Calculated properties

At the r2SCAN+rVV10 level, reedmergnerite (NaSi3BO8) shows a total magnetic moment per atom of 0.00 μB per atom.

At the hybrid DFT (HSE06) level, Na2TiO3 (space group C2/m) shows a total magnetic moment per atom of 0.00 μB per atom.

According to DFT (r2SCAN), KScMo2O8 (potassium scandium molybdate) (space group P-3m1) has a total magnetic moment per atom of 0.00 μB per atom.

According to DFT (r2SCAN), LuPO4 (lutetium phosphate) (space group P6222) has a total magnetic moment per atom of 0.00 μB per atom.

According to DFT (r2SCAN), Ti2Ni3Pd3 (space group P63/mmc) has a total magnetic moment per atom of 0.00 μB per atom.

At the r2SCAN+U level, Li2PbMnF6 (space group R3) (remark: the magnetic order is undecided) shows a total magnetic moment per atom of 0.00 μB per atom.

According to r2SCAN+rVV10, MgTlAs (space group F-43m) has a total magnetic moment per atom of 0.00 μB per atom.

According to r2SCAN+rVV10, SnBrF (space group P21) has a total magnetic moment per atom of 0.00 μB per atom.

At the DFT (r2SCAN) level, MgB (space group P63/mmc) shows a total magnetic moment per atom of 0.00 μB per atom.

According to DFT-PBEsol, BaTaNbO6 (space group P-6) has a total magnetic moment per atom of 0.00 μB per atom.

At the r2SCAN+rVV10 level, SrSnSeS (space group Pmm2) shows a total magnetic moment per atom of 0.00 μB per atom.

According to r2SCAN+rVV10, LiLaSb2 (space group P4/nmm) has a total magnetic moment per atom of 0.00 μB per atom.

According to DFT-PBEsol, TaReO6 (space group R3) has a total magnetic moment per atom of 0.00 μB per atom.

According to DFT (r2SCAN), Li4ScTaN4 (space group P2/m) has a total magnetic moment per atom of 0.00 μB per atom.

According to r2SCAN+rVV10, ZnAs2 (zinc diarsenide) (space group I41/amd) has a total magnetic moment per atom of 0.00 μB per atom.

At the vdW-DF-cx level, SrSnS2 (space group Pm) shows a total magnetic moment per atom of 0.00 μB per atom.

At the r2SCAN+rVV10 level, KSbS2 (space group P21/c) shows a total magnetic moment per atom of 0.00 μB per atom.

At the hybrid DFT (HSE06) level, RbScW2O8 (rubidium scandium double tungstate) (space group P-3m1) shows a total magnetic moment per atom of 0.00 μB per atom.

At the hybrid DFT (HSE06) level, ZnBe4S5 (space group C2) shows a total magnetic moment per atom of 0.00 μB per atom.

At the r2SCAN+rVV10 level, Nb3Te4 (space group P63/m) shows a total magnetic moment per atom of 0.00 μB per atom.

According to DFT (r2SCAN), YbZn2Ga2 (space group I4/mmm) has a total magnetic moment per atom of 0.00 μB per atom.

At the r2SCAN+D4 level, PSeBr (space group P21/c) shows a total magnetic moment per atom of 0.00 μB per atom.

According to r2SCAN+rVV10, Na2BeI4 (space group P21) has a total magnetic moment per atom of 0.00 μB per atom.

At the DFT (r2SCAN) level, Bi(CO3)F (space group P-6m2) shows a total magnetic moment per atom of 0.00 μB per atom.